formula & space group & case & theory & result \\
\hline
YGaCO & R-3m & - & LDA & hole mass (harmonic mean over directions) 0.295 m_e \\
GaAlSSe₂ & Cc & biaxially strained by -1.5% in the (001) plane & PBEsol & volume 22.9 Å³ per atom \\